Calculated properties

Formula; System; Functional; Remark; E(0/-2) − Ev, orthorhombic Hf0.5Zr0.5O2 [eV]
an O vacancy with 2 Al in place of Zr and Hf beside it near the interface of orthorhombic Hf0.5Zr0.5O2(100) on amorphous SiO2; 0.7 Å into the orthorhombic Hf0.5Zr0.5O2 from interface 1; DFT (r2SCAN); "one site in one model; one charge is only metastable; includes a wider rearrangement of the stack; the same calculation in HSE06 missed its lab check"; 4.62